Q: What does r2SCAN give for CaMoN₂ [Pnma] (spin polarisation off)?
A: The formation energy is -0.95 eV/atom.

Q: What does HSE06 give for O₄SiZn₂ phase II?
A: The net spin moment is 0.00 μ_B/atom.

Q: What does r2SCAN give for CoMnSn₄ [I422]?
A: The mean formation energy of a set of vacancies is 0.83 eV.

Task: estimate the RPBE result for the (110) surface of D03 Fe3Co [Fm-3m] (slab: large).
Answer: DFT-RPBE adsorption energy E_ads of H -0.56 eV, DFT-RPBE adsorption energy E_ads of N -0.72 eV and DFT-RPBE ΔΔE_ads(H − N) 0.16 eV

Task: estimate the r2SCAN result for Ca₇Ir₁₆MgO₄₈ [P1̄].
Answer: atomic volume 12.6 Å3/atom

Task: estimate the r2SCAN result for Mg4O(AsO4)2 [P21/c].
Answer: bulk modulus K 99 GPa

Task: estimate the r2SCAN result for N₄TaZr₄ [I4/m].
Answer: bulk modulus K 244 GPa

Q: What does r2SCAN give for a neutral O vacancy defect in BaO₉Si₃Ti [P6̄c2] (oxygen-rich environment)?
A: The formation enthalpy is 5.88 eV.